First-principles data

Compound	Space group	System	Theory	Remark	Result
Y2HfO5	Pnma	-	DFT-r2SCAN	-	RMS atomic displacement (O, a axis, 298 K) 0.104 Å; b-axis RMS displacement of O at 298 K 0.087 Å; O c-axis RMS displacement at 298 K 0.098 Å
Cu2ZrTe2Se	C2/m, No. 12	-	HSE06 + spin-orbit coupling	-	intrinsic conductivity normalised by the relaxation time τ at room temperature 1.7e-05 ×10¹⁸ per Ω m s; intrinsic conductivity normalised by the relaxation time τ at 600 K 0.015 ×10¹⁸ per Ω m s; intrinsic conductivity normalised by the relaxation time τ at 900 K 0.18 ×10¹⁸ per Ω m s
Sr2BiMnS5	Cmc2_1, No. 36	at T = 300 K	DFT-r2SCAN	-	third- to second-order force ratio F3/F2 in percent at classical thermal displacements 21; percent of heat-carrying phonon scattering due to four-phonon processes 10; percent of lattice heat conduction due to interband phonon tunneling 27
beta-RuP4	P-1	at 300 K	DFT-r2SCAN	-	heat-carrier mean free path (median) 130 nm; κ-weighted median phonon speed 4.4 km/s; thermal-conductivity-weighted median phonon lifetime 26 ps
Fe15O16	C2/m	-	r²SCAN+U	has imaginary modes; without LO-TO splitting	highest optical phonon frequency at Γ 656 1/cm
ordered CdSnAs0.5P1.5	C2, No. 5	p-type conduction	r²SCAN + spin-orbit coupling	The undoped crystal's own electrons and holes change the coefficient by 10 μV/K or more up to 10¹⁸ per cm³ at 900 K, and the second set's often at heavier doping and lower temperature too. Those values hang on the gap, and on giving electrons and holes the same relaxation time. r2SCAN usually makes a gap too narrow. HSE06 gives these bands a gap of 0.99 eV	maximum power factor per unit relaxation time (PF/τ) for Seebeck magnitudes ≥ 100 μV/K at room temperature 9.5 ×10¹⁰ W/(m K² s)
CuGa2AsSe2	I-4m2, No. 119	p-type conduction	r²SCAN + spin-orbit coupling	The undoped crystal's own electrons and holes change the coefficient by 10 μV/K or more up to 10¹⁸ per cm³ at 300 K, up to 10¹⁹ at 600 K and up to 10²⁰ at 900 K, and the second set's often at heavier doping and lower temperature too. Those values, of which some even have their sign reversed, hang on the gap, and on giving electrons and holes the same relaxation time. r2SCAN usually makes a gap too narrow. HSE06 gives these bands a gap of 0.82 eV	thermopower S with 1e+18 carriers/cm³ at room temperature 400 μV/K; thermopower S with 1e+19 carriers/cm³ at room temperature 311 μV/K; thermopower S with 1e+20 carriers/cm³ at room temperature 152 μV/K; thermopower S with 1e+21 carriers/cm³ at room temperature 58 μV/K
BaSi7P10	P1, No. 1	p-type conduction	HSE06 + spin-orbit coupling	-	largest ratio of power factor to scattering time at room temperature 9.3 ×10¹⁰ W/(m K² s); largest ratio of power factor to scattering time at 600 K 15 ×10¹⁰ W/(m K² s); largest ratio of power factor to scattering time at 900 K 16 ×10¹⁰ W/(m K² s)